Q: What does DD-r2SCAN give for Mg substituting for Si paired with H in an interstitial position in alpha-quartz silicon dioxide in #154 (in its lowest form at each charge) (remark: not checked against measurements)?
A: The relaxation volume of the defect with charge 0 is 23.9 Å³.

Q: What does HSE give for Ca substituting for Ga paired with Zn substituting for Ga in monoclinic gallia (in its lowest form at each charge) (remark: the pair may not be bound; not checked against measurements)?
A: The Ω_rel for q = -2 with E_F at the valence-band maximum is 16.5 Å³, the defect relaxation volume in charge state -2 at E_F = E_CBM is 1.6 Å³, the sensitivity of the defect formation energy to biaxial tensile strain in the (001) plane, charge state -2, electron chemical potential at the VBM is -274 meV/% and the slope of defect formation energy vs. tensile strain, uniaxial stress along [100], charge -2, Fermi level at the valence band edge is -59 meV/%.